Simulation summary

Si dangling bond (backed by two Si and one Ge) with P in place of the Si near the interface of SiO2 on Si0.5Ge0.5(001) strained to Si, 0.8 Å into the Si0.5Ge0.5 from interface 2
functional: DFT-r2SCAN
remark: one site in one model; not checked against measurements
passivation reaction energy (negative if exothermic) exchanging atoms with black P and Si (Fermi level at mid-gap of Si0.5Ge0.5): -1.25 eV